Simulation summary

Task: estimate the r2SCAN+U result for Cs2LiMnCl6 [I4/mmm].
Answer: cell volume per atom 26.9 Å^3/atom

Task: estimate the r²SCAN result for PbPtF4 [I4/mcm].
Answer: cell volume per atom 15.9 Å^3/atom

Q: What does r²SCAN give for Sr12(O2)13 [P-1]?
A: The cell volume per atom is 14.5 Å^3/atom.

Q: What does r²SCAN give for Sc3Be2Si4 [P-62m]?
A: The cell volume per atom is 15.5 Å^3/atom.

Q: What does r2SCAN+U+rVV10 give for CrTiBr6 [P4_2/m]?
A: The cell volume per atom is 29.9 Å^3/atom.

Task: estimate the r²SCAN result for ScRh4Al3 [Im-3m].
Answer: cell volume per atom 14.0 Å^3/atom

Task: estimate the r2SCAN+rVV10 result for Li5PS [P4/mmm].
Answer: cell volume per atom 14.0 Å^3/atom

Task: estimate the r²SCAN result for CsLaRu2O7 [P4/mmm].
Answer: cell volume per atom 14.8 Å^3/atom

Q: What does r²SCAN give for PtBS [P2_1/c]?
A: The cell volume per atom is 13.5 Å^3/atom.

Task: estimate the r²SCAN result for KGa(CN2)2 [C2/m].
Answer: cell volume per atom 13.4 Å^3/atom

Q: What does r²SCAN give for Mn3IrH [P-4m2]?
A: The cell volume per atom is 11.5 Å^3/atom.

Task: estimate the r2SCAN+rVV10 result for MgVO2 [R-3m].
Answer: cell volume per atom 9.4 Å^3/atom

Q: What does r²SCAN give for K2HfSe3 [C2/m] (NM calculation)?
A: The cell volume per atom is 28.4 Å^3/atom.

Task: estimate the r²SCAN result for BaAgCuS2 [I-4m2].
Answer: cell volume per atom 21.0 Å^3/atom

Task: estimate the GGA-PBE result for Mn6Ru2Cu [I4/mmm].
Answer: cell volume per atom 13.0 Å^3/atom

Task: estimate the r²SCAN result for Sr3EuO4 [C2/m].
Answer: cell volume per atom 16.9 Å^3/atom